Compound & System & Method & Remark & Energy to press the molecule through the layer, relative to the gas [eV] \\
\hline
CH₃-precovered Rh(211) (7.5 CH₃ per nm²) with adsorbed Al(CH₃)₃ & cell cross-section 1.07 nm^2 & optB88-vdW//rev-vdW-DF2 & a rough estimate, and no saddle & 0.51 \\
Ti(CH₃)Cl₃(ads) on TiSi₂(111) (C54 phase, Si-terminated, precovered with N(CH₃)₂ at 3.7 × 10¹⁴ cm⁻²) & cell cross-section 1.36 nm^2 & r2SCAN+rVV10//rev-vdW-DF2 & a rough estimate, and no saddle & 0.15 \\
TaBr₅ on CH₃CH(CH₂)CH₃-covered, Al-terminated Al₃Ta(110) (CH₃CH(CH₂)CH₃ coverage 3.6 nm⁻²) & cell cross-section 1.4 nm^2 & RPBE//rev-vdW-DF2 & a rough estimate, and no saddle; the path's top lies elsewhere & 3.96 \\
Ir(MeCp)(chd) adsorbed on Ir(211) precovered with 7.7 NH per nm² & 1.82 nm² cell, chd: 1,3-cyclohexadiene & RPBE//rev-vdW-DF2 & a rough estimate, and no saddle; the path's top lies elsewhere & 3.07 \\